1. InGaZnO4 in the amorphous phase, Zn atom (bonded to 5 O; 3.70 Å from the defect) at an O vacancy holding one H (charge +1; as H on metal; the missing O was bonded to 3 In and 1 Ga; nearest metals In at 2.1 Å, In at 2.2 Å, Ga at 2.3 Å, In at 2.3 Å and Ga at 3.3 Å): DFT (r2SCAN) (remark: not checked against measurements; a learned potential made the glass; without the cell's charged background, about 0.2 eV higher per unit of positive charge; with the core hole its sign may differ) initial-state Zn 1s core-level binding energy shift relative to the Zn average in the defect-free film 0.19 eV, initial-state contribution to the Zn 1s binding energy shift, referenced to the same atom with no defect present -0.07 eV